Computed values

CuSbS (space group Pnma, No. 62) was studied in r2SCAN, where its states at Fermi level with spin-orbit coupling equals 0.016 per eV per atom.
Ta4Zn3 (space group P6/mmm) was studied in r2SCAN, where its mean Bader basin volume (Ta) equals 17.1 Å³ and its mean Bader basin volume (Zn) equals 14.2 Å³.